Computed values

We ran HSE06 on the point defect N_i in HfZrO4 (HZO) (#7) (net spin moment: 1 μB for charge 0, 0 μB for charge -1) (remark: the host also self-traps holes; such energies were too low in their lab check) and found that its vertical emission energy for radiative hole capture at charge state -1 is 0.91 eV and its vertical photoionisation energy for hole release from charge state 0 is 4.34 eV.

When the Mg_Hf–Va_O complex in monoclinic hafnia (#14) (O sublattice position coordinated by 3 Hf atoms, mean separation 2.08 Å, total spin magnetization 0 μB (charge state 0), 1 μB (charge state -1), metastable state of the 0 defect) is calculated with DD-r2SCAN (remark: such values missed their lab check), the Eem for electron capture at q = 0 (vertical, if radiative) is 0.55 eV and the E_opt (vertical), electron photoionization to the conduction band from charge -1 is 3.02 eV.

We ran r2SCAN on the point defect Fe_Al in wurtzite aluminum nitride (net spin moment: 4 μB for charge +1, 5 μB for charge 0) (remark: such energies were too low in their lab check) and found that its Eem for electron capture at q = +1 (vertical, if radiative) is 3.93 eV and its vertical photoionisation energy for hole release from charge state +1 is 0.98 eV.

We ran DD-r2SCAN on the Ca_Ga–Va_Ga complex in beta-gallium(III) oxide (Ga sites with 4 O ligands, mean bond length 1.84 Å, and 6 O ligands, mean bond length 2.00 Å, net spin moment 1 μB when the charge is -1 and 0 μB when it is -2) (remark: one charge is never the lowest (negative U); the host also self-traps holes; such values missed their lab check) and found that its vertical emission energy for radiative hole capture at charge state -2 is 1.43 eV and its vertical photoionisation energy for hole release from charge state -1 is 5.00 eV.

We ran HSE06 on a vacancy of Si next to interstitial H in α-quartz SiO2 (P3221) (net spin 1 μB at charge 0 and 0 μB at charge -1, in a metastable form at charge 0 and -1) (remark: such energies were too low in their lab check) and found that its Eem for electron capture at q = 0 (vertical, if radiative) is 3.34 eV, its E_opt (vertical), electron photoionization to the conduction band from charge -1 is 6.43 eV, its vertical emission energy for radiative hole capture at charge state -1 is 1.39 eV and its vertical photoionisation energy for hole release from charge state 0 is 4.48 eV.

When the point defect Va_O in zircon (ZrSiO4) (net spin moment: 1 μB for charge +1, 0 μB for charge 0) is calculated with HISS (remark: one charge is never the lowest (negative U); such values missed their lab check), the Eem for electron capture at q = +1 (vertical, if radiative) is 2.18 eV, the E_opt (vertical), electron photoionization to the conduction band from charge 0 is 5.13 eV, the vertical emission energy for radiative hole capture at charge state 0 is 2.29 eV and the vertical photoionisation energy for hole release from charge state +1 is 5.24 eV.

When the Y_Al–Va_O complex in α-aluminum oxide (net spin moment: 1 μB for charge +3, 0 μB for charge +2) is calculated with HSE06 (remark: such energies were too low in their lab check), the Eem for electron capture at q = +3 (vertical, if radiative) is 6.29 eV and the vertical photoionisation energy for hole release from charge state +3 is 1.82 eV.

When the Va_N–H_i complex in β-silicon nitride (#176) (N sublattice position coordinated by 3 Si atoms, mean separation 1.74 Å, total spin magnetization 1 μB (charge state -1), 0 μB (charge state -2), metastable state of the -1 defect) is calculated with HISS (remark: one charge is never the lowest (negative U); such values missed their lab check), the Eem for electron capture at q = -1 (vertical, if radiative) is 1.59 eV, the E_opt (vertical), electron photoionization to the conduction band from charge -2 is 3.81 eV, the vertical emission energy for radiative hole capture at charge state -2 is 2.81 eV and the vertical photoionisation energy for hole release from charge state -1 is 5.03 eV.